Simulation summary

Within r²SCAN's harmonic phonons, CuGaSeS (I212121) is found to have a zero-point renormalization of the band gap at fixed lattice parameters (r2SCAN phonons) of -42 meV and an electron–phonon band gap shift at 300 K from r2SCAN phonons, excluding thermal expansion of -64 meV.